[HSE06 ΔSCF on r²SCAN+rVV10 geometries] Ge(100)-p(2×2) (clean, buckled dimers), surface Ge atom (bonded to 3 Ge, and to Al of the adsorbate; 0.3 Å below the adsorbate-free surface's top heavy atom; one of 2 alike) beside the adsorbed product of the step AlMe2* → AlMe* + Me* (earlier: AlMe3 monomer dissociates at its bond to Me), adsorbed at an areal density of 0.78/nm² (remark: its lab check passed, but had no case like this; a 3p hole stands in for the 3d one; the product may have lower forms): Ge 3d5/2 BE (vs. E_vac of the adsorbate-free surface, one-point calibration to experiment) = 33.51 eV, Ge 3d5/2 core-level shift with respect to the substrate line = -0.31 eV
[HSE06] HfO₄Si (I4₁/amd, #141), complex of a P substitutional on Si and an Al substitutional on Si (P(Si)–Al(Si)), charge +1, spin 1/2, about Cs symmetry, nucleus: Hf with 8 O at 2.06 to 2.29 Å, 2.2 Å from the atom with the most spin: ∫(ρ↑ − ρ↓) dV over the atom's Voronoi cell = -0.009 electrons, local p-channel spin population (PAW-sphere projection) = -0.001 electrons, d-orbital spin population in the atom's PAW sphere = -0.009 electrons
[HISS] a Si vacancy near the interface of ZrO2/SiO2 on Si(001), 7.2 Å into the Si from interface 1, the upper (001) face of Si against SiO2, at a site bonded to 4 Si (remark: one site in one model; the defect moves or rebonds away from this site; not converged with the cell's size; the same calculation in HSE06 missed its lab check): (-1/-2) charge transition level above the Si VBM = 1.33 eV
[HSE06] As on Ga's site with added H near the interface of Al2O3 on cation-terminated In0.5Ga0.5As(001), 0.6 Å into the In₀.₅Ga₀.₅As from interface 1, its upper cation-terminated (001) face against Al₂O₃ (remark: one site in one model; the passivant doesn't stay bonded at the defect): total spin moment in charge state +3 = 0.00 μ_B